DFT results

B3PW91 gives orthorhombic lanthanum orthotantalate a calculated maximum gap around the Fermi energy of 5.217 eV and a calculated electronic gap between occupied and empty levels of 5.217 eV. r2SCANh predicts that a neutral O vacancy defect (VO) (next to 2 Al and 1 Nb) in aluminum orthoniobate (AlNbO4) (space group P2/c) (48-atom cell) has a calculated maximum gap around the Fermi energy of 2.579 eV and a calculated electronic gap between occupied and empty levels of 1.805 eV. SOGGA gives PbGaBO4 (space group Pnma) a calculated maximum gap around the Fermi energy of 3.133 eV and a calculated electronic gap between occupied and empty levels of 3.133 eV. DFT-HSE06 predicts that a Be dopant on a Si site (BeSi) in beta-distrontium silicate (space group P2_1/c) (1 in 4) has a calculated maximum gap around the Fermi energy of 3.497 eV, a calculated electronic gap between occupied and empty levels of 2.563 eV, a net spin magnetization integrated over the cell of 2 μB and a largest local spin magnetic moment μ_spin of 0.613 μB. DFT-HSE06 gives a S dopant on a F site (SF) (site 1 of 2) in Li5HF4 (space group R-3m) (1 in 16) a calculated maximum gap around the Fermi energy of 4.716 eV, a calculated electronic gap between occupied and empty levels of 0.000 eV, a net spin magnetization integrated over the cell of 1 μB and a largest local spin magnetic moment μ_spin of 0.439 μB. Measurements on CdTe (F-43m) find a band gap of 1.44 eV (298 K). DFT-HSE06 predicts that cinnabar-type CdTe (space group P3121) has a calculated maximum gap around the Fermi energy of 0.869 eV and a calculated electronic gap between occupied and empty levels of 0.869 eV. DSH gives a neutral P interstitial (P_i) in ordered K1.5Na0.5PO3F (space group P-3m1) (42-atom cell) (remark: doubtful) a calculated maximum gap around the Fermi energy of 4.681 eV. DFT-HSE06 predicts that a neutral Tl interstitial (Tl_i) in AgTlS (space group Pnma) (24-atom cell) has a calculated maximum gap around the Fermi energy of 0.783 eV and a calculated electronic gap between occupied and empty levels of 0.000 eV. DFT-PBEsol predicts that a P dopant on a C site (PC) (site 2 of 8) in Ti3Si5C8 (space group P3m1) (3.12% P) has a calculated maximum gap around the Fermi energy of 0.821 eV and a calculated electronic gap between occupied and empty levels of 0.000 eV. DFT-HSE06 predicts that a neutral Se vacancy (next to 1 Sn and 2 Ti) in a sheet of TiSn2Pt2Se10 (30-atom cell) has a calculated maximum gap around the Fermi energy of 0.594 eV and a calculated electronic gap between occupied and empty levels of 0.333 eV. When undoped Y2O3 (Ia-3) is measured, the band gap is 5.6 eV (approximate value). DFT-r2SCAN gives a H dopant on an O site (HO) in C-type yttrium sesquioxide (1 in 24) a calculated maximum gap around the Fermi energy of 3.597 eV and a calculated electronic gap between occupied and empty levels of 0.943 eV. When undoped HfO2 (phase not stated) is measured, the band gap is 6.0 eV. DFT-HSE06 predicts that a Pb dopant on a Hf site (PbHf) in o-hafnium(IV) oxide (space group Pca2_1) (1 in 8) has a calculated maximum gap around the Fermi energy of 3.828 eV and a calculated electronic gap between occupied and empty levels of 3.828 eV.